PBE run on AlAsO4 in I-4, +1.6% biaxial strain in the (001) plane, other dimensions held finished: conduction-band effective mass = 0.65 m_0
PBEsol run on trigonal Rb2CuSbCl6 in P-3m1 finished: mean atomic volume = 27 Å³/atom
AM05 run on cubic SrLa in Pm-3m finished: D(E) averaged from about 0.2 eV below to about 0.2 eV above EF = 1.657 states/eV per atom, average Fermi velocity = 2.712 10⁵ m/s, energy relative to the Cmmm phase = 57.16 meV atom⁻¹
vdW-DF2 run on hexagonal HfZrWC in P-6m2 finished: D(E) averaged from about 0.2 eV below to about 0.2 eV above EF = 0.900 states/eV per atom
PBEsol run on tetragonal KLaTiO4 in P4/nmm, -0.8% biaxial strain parallel to (001) finished: conduction-band effective mass = 0.80 m_0
MS2 run on bcc gold finished: D(E) averaged from about 0.2 eV below to about 0.2 eV above EF = 0.278 states/eV per atom, average Fermi velocity = 14.18 10⁵ m/s
LDA run on CrSi2-type tantalum digermanide (remark: doubtful: it includes the strain energy of another functional's geometry) finished: energy relative to the MoSi2-type phase = -50.87 meV atom⁻¹
Stillinger-Weber (force field) run on trigonal Cd2Zn2SeSTe2 in P3m1 finished: compression modulus = 58 GPa
HSE06@PBE run on wurtzite ZnS in P63mc, +1% uniaxial strain along [0001], other dimensions held finished: computed minimum vertical band gap = 3.132 eV; vs observed: unstrained ZnS (2H, P63mc): band gap = 3.91 eV (2 K, gap at Gamma)
HSE06@PBE run on triclinic WMoTeSe3 in P1 finished: computed Eg = 1.3 eV
LDA run on GeSSe in P3m1 finished: lowest q = 0 optical phonon frequency ν_opt (minus sign if imaginary) = 29.29 cm-1
PBEsol run on rhombohedral PbNb2O6 (lead metaniobate) in R3 finished: harmonic average of the effective mass of holes over crystal directions = 2.159 m_0
PBE run on monoclinic W5Mo2 in C2/m, -1.6% biaxial strain parallel to (010) finished: mean atomic volume = 16 Å³/atom
PBEsol run on trigonal LaLuO3 (lanthanum lutetium oxide) in P3m1, +2% biaxial strain parallel to (0001) finished: unit cell dimension a = 3.823 Å, cell length c = 5.735 Å, density = 8.279 g/cc, ⟨dNN⟩ = 2.276 Å, minimum first-shell distance around La = 2.352 Å, largest La–ligand distance in the first coordination shell = 2.588 Å
HSEsol run on cubic ordered In0.75Ga0.25N in P-43m finished: computed minimum vertical band gap = 0.965 eV
PBE0 run on rhombohedral In2GaAlO6 in R3 finished: computed Eg = 4.3 eV